Simulation summary

[mBEEF] MgAgSe2O6 (C2/m), Sb substituting for Se, 1 in 6 (remark: doubtful: it includes the strain energy of another functional's geometry): substitution energy E_sub = 0.23 eV
[DFT-r2SCAN] intermetallic Ca2Cu3ZnGa4 (No. 115), neutral Zn_Ga center (site 1 of 3), 30-atom cell, from the pure elements: formation energy = 0.37 eV
[SevenNet-l3i5 (machine-learned potential)] intermetallic MnIr3Al2 (No. 123), neutral V_Al center, 24-atom cell, from the pure elements: formation energy = 2.66 eV
[HISS] intermetallic YbIn3(111) slab (No. 221), 5.3 Å film: theoretical bandgap energy = 0.00 eV
[PET-OMat-S (machine-learned potential)] intermetallic CoPtAl2 (No. 4): volume per atom = 13.6 Å^3/atom
[optB88-vdW] CaZnSbH(11-20) slab (No. 166), 8.6 Å film (remark: doubtful: it includes the strain energy of another functional's geometry): γ_surf = 0.64 J/m2
[DFT-r2SCAN] intermetallic Nb6Mo5Mn(001) slab (No. 71), 6.7 Å film: work function Φ = 4.68 eV
[DFT-HSE06] magnesium cadmium zinc oxide MgCdZnO3 (No. 186), neutral V_O center (next to 1 Mg and 3 Zn), 48-atom cell: theoretical largest energy gap near the Fermi level = 0.598 eV, theoretical HOMO-LUMO gap = 0.598 eV